Q: What does r²SCAN+rVV10//rev-vdW-DF2 give for the reaction CH3CH* → CH3* + CH* on Si-terminated hexagonal MoSi2(10-11) (remark: not checked against measurements)?
A: The ΔE of reaction with adsorbates at infinite separation is -0.15 eV.